orthorhombic C₅H₃NI₂ (Fmm2); r2SCAN+rVV10; calculated band gap: 3.1 eV
rhombohedral TlAsTe₂ (R3m); r2SCAN+rVV10; flatness of the equilibrium shape: 1
BaCuS3 (P21); DFT (r2SCAN); formation energy: -1.1 eV per atom
Zn2GeSiP4 (I-4), Pb on Zn's site; r2SCAN, against HSE06's band edges; defect's donor level, below the conduction-band bottom: 0.58 eV; defect's deepest level, from the nearer band edge: 0.83 eV
hexagonal SrAl₂O₄ (P6₃), In substituting for Sr (In(Sr)); the study of a defect in HSE06 (with r2SCAN's lattice and size correction); defect's donor level by HSE06, below the conduction-band bottom: 1.95 eV; defect's acceptor level by HSE06, above the valence-band top: 3.89 eV; defect's deepest level by HSE06, from the nearer band edge: 1.95 eV
tetragonal V₄Mo₃Al (P4/mmm); DFT (r2SCAN); density: 7.52 g/cm³; energy above competing phases: 42 meV/atom; cohesive energy: 5.06 eV/atom; states at Fermi level: 0.55 per eV per atom
orthorhombic GdCu₅In (Pnma); DFT (r2SCAN); formation energy: -0.2 eV per atom
La3Ir2B2N3 (I4/mmm), (112) surface; DFT (PBEsol); surface energy: 1.3 J/m²
tetragonal Mn₆RhPt (P4/mmm); DFT (r2SCAN); formation energy: -0.4 eV per atom
trigonal ordered CdSe₀.₈S₀.₂ (P3m1); r2SCAN+rVV10; calculated band gap: 1.1 eV
orthorhombic BaCuSn₂ (Cmcm), (110) slab; RPBE; adsorption energy of H by RPBE: 0.03 eV
trigonal Na₆In₅SnSb₆ (P31m); DFT (r2SCAN); bulk modulus: 29 GPa